First-principles data

amorphous SiO2 with 4.1 OH per nm², reaction O-H* + Hf(MeCp)2Me(OMe) → O-Hf(MeCp)2Me* + MeOH (Hf(MeCp)2Me(OMe) = methoxo(methyl)bis(methylcyclopentadienyl)hafnium) at a full inhibitor layer of trimethoxy(propyl)silane (bound by Si(nPr)(OMe)3 + H* → SiC5H13O2* + CH4O; 2.8 per nm²), 1.45 nm² cell, gas at 10 Pa
functional: transition-state theory on rev-vdW-DF2//r²SCAN+rVV10
remark: not checked against measurements; from a constrained structure, not a true saddle; one patch of a glass that a learned potential made; the final products' energy is unknown; the slab has a lower form; with estimated vibrations
log10(net TOF / s⁻¹) at 150 °C, without competing reactions: -52.7
log10(net TOF / s⁻¹) at 250 °C, without competing reactions: -43.5
log10(net TOF / s⁻¹) at 350 °C, without competing reactions: -37.3